Computed values

According to ωB97X-D3(BJ), gaseous PhCN⁻ (doublet, anion of: benzonitrile) has a bond length between C and N of 1.173 angstrom, a smallest carbon-carbon bond distance of 1.378 angstrom, a length of the longest carbon–carbon bond of 1.450 angstrom and a bond length between C and H of 1.095 angstrom.